Simulation summary

| Compound | Case | Functional | Remark | Mean energy change of the reaction on going from zero to this coverage [eV] |
|---|---|---|---|---|
| restructured form of adsorbate-free C54-TiSi2(001) after adsorbing 15.3 O per nm² | reaction H2O(g) → O(surface) + H2(g), 1.57 nm² cell | RPBE//r2SCAN+rVV10 | not checked against measurements; a rebuilt layer, which a real surface needn't reach | -1.27 |